First-principles data

- gas-phase dissociative ionization e⁻ + Ir(CO)(PMe3) → Ir(CO)⁺ + PMe3 + 2 e⁻: CCSD(T)//ωB97X-D3(BJ) (remark: not checked against measurements) 0 K thermochemical threshold energy 11.02 eV
- AlP (F-43m) with S replacing 1.56% of the P atoms (3.8×10²⁰ cm⁻³), periodic array of neutral dopants, at the undoped r2SCAN lattice, no spin-orbit coupling: TASK on r²SCAN geometries (remark: the same calculation in HSE06 missed its lab check) calculated host band gap change from the same number of free electrons alone (jellium countercharge, no dopant atoms) -0.026 eV, electron optical effective mass (undoped host, same electron concentration, jellium background) 0.371 m_e, bare plasma frequency ω$_p$ of the dopant-free host with equally many electrons in jellium 1.19 eV
- perovskite SrZrO3 with 1 Mg for Zr and 2 Nb for Zr in 8 formula units, lowest arrangement found, stress-free, space group P-1: DD-PBE0 on r²SCAN+rVV10 geometries (remark: not checked against measurements) calculated band gap E$_g$ 4.86 eV
- rock-salt magnesia, Hf$_{\mathrm{Mg}}$, net spin 0 μB at charge +2 and 1 μB at charge +1: hybrid DFT (HSE06) (remark: from an extrapolated curve; such barriers missed their lab check, and real ones can be far lower) classical e⁻ capture barrier (CCD curve crossing, q$_{initial}$ = +2) 0.02 eV, activation barrier for capture of an electron at charge +2, Marcus model 0.02 eV
- a-InGaZnO$_4$ model prepared by cooling at 270 K/ps, In atom (bonded to 5 O; 3.77 Å from the defect) at an O vacancy with one H 2.3 Å away (charge -1; as H on metal; the missing O was bonded to 2 In and 2 Zn; the metals nearest to the vacant site are Zn at 1.6 Å, In at 1.8 Å, Zn at 1.9 Å, In at 2.3 Å and Ga at 3.4 Å): HSE06 on r²SCAN geometries (remark: such values missed their lab check, which had only other elements; a learned potential made the glass; it may ionize in a larger cell; metals trap two of the electrons, and in HSE06 such forms are almost never as stable as charge +1; the sign means little, as η is near 1) indium-115 quadrupolar coupling C_Q -280 MHz
- H diffusion along the coincidence interface of Rh(111) with bcc Ta(110), matched at 6:5 surface cells, rotated by 19.5°, Ta strained by -0.4% and -2.4%: DFT (PBEsol) (remark: the same calculation in r2SCAN missed its lab check; an idealized interface; metastable, as the host can rebuild around the defect) energy difference between substitutional H and the most stable state of H there 1.15 eV
- hydroxylated α-Al2O3(0001), with 15.3 bridging OH per nm², reaction O-H* + B2H6 → O-B2H5* + H2 (first ligand exchange), 1.37 nm² cell: RPBE//r²SCAN+rVV10 (remark: r2SCAN+rVV10 missed its lab check on barriers; a lower path may exist; other bonds change too) activation energy (largest minimum-to-saddle rise) 1.96 eV
- amorphous In-Ga-Zn oxide (In:Ga:Zn = 2:3:1), O atom (neighbours Ga at 1.85 Å (which has 4 O), Ga at 1.91 Å (4 O), In at 2.29 Å (5 O); 1.82 Å from the defect) at an O vacancy (charge +2; the missing O was bonded to 1 In, 2 Ga and 1 Zn; nearest metals Ga at 1.9 Å, Ga at 2.2 Å, Zn at 2.3 Å, In at 2.7 Å and Ga at 3.0 Å), 1 eV broadening, energy scale calibrated to ZnO's measured peak: LAK with a full core hole on r²SCAN geometries (remark: not checked against measurements; a learned potential made the glass) O K-edge σ$_{abs}$ at peak 1 of 4 1.03 Mb, O K-edge absorption cross section at the 2nd of 4 peaks 0.80 Mb, σ$_{abs}$ at the 3rd of 4 O K-edge peaks 0.56 Mb, absolute height of the 4th of 4 oxygen K-edge XAS peaks 0.41 Mb
- (101) surface of α-cristobalite SiO$_2$ with 4.9 Q³ silanols per nm², reaction O-InMe2* + N2O → O-InMe(OMe)* + N2 (oxidant's insertion; following O-H* + InMe3 → O-InMe2* + CH4; the grafted In is bonded to one O and one OH of the surface), 1.63 nm² cell: transition-state theory on HSE06-D3(BJ)//r²SCAN+rVV10 (remark: not checked against measurements) log10 of the first-order rate constant in s⁻¹ for barrier crossing from the adsorbed state at 300 °C -7.9, log10 of the first-order rate constant in s⁻¹ for barrier crossing from the adsorbed state at 400 °C -5.0
- a-HfO$_2$ (6.7 OH/nm²), recoil ejection of Hf from the surface, kick along the outward normal to the Hf atom, which has 7 Hf-O bonds to the surface and lies 4.27 Å below the highest atom, 1.19 nm² cell at 0 K: r²SCAN molecular dynamics (remark: not checked against measurements; it passes close to another atom; a learned potential made the glass; from the kinematics of one elastic head-on hit from behind, so not a sputtering threshold) minimum incident He ion energy to reach the recoil threshold 310 eV, minimum incident Ne ion energy to reach the recoil threshold 72.9 eV, minimum incident Ar ion energy to reach the recoil threshold 44.5 eV, minimum incident Kr ion energy to reach the recoil threshold 30.6 eV, minimum incident Xe ion energy to reach the recoil threshold 27.2 eV, minimum incident electron energy to transfer the threshold recoil energy 1060 keV
- the reaction Si3H8* → SiH3SiH2SiH2* + H* on Si-terminated CoSi2(111) precovered with 3.4 acac per nm², 1.49 nm² cell, acac: acetylacetonate: harmonic transition-state theory on RPBE//rev-vdW-DF2 (remark: the layer has a lower arrangement that the search missed) log10 of the reactive sticking coefficient at 300 °C, neglecting site blocking by the layer -28.8
- near-interface oxygen vacancy in a-SiO$_2$/a-InGaZnO$_4$, structural model 2, 1.7 Å into the amorphous SiO2 from interface 1: TASK (remark: one site in one model; a metastable level in HSE06; a nearby site is lower; a lower state of another sort isn't counted; includes a wider rearrangement of the stack; the same calculation in HSE06 missed its lab check) (+2/+1) charge transition level above the a-InGaZnO$_4$ VBM 2.12 eV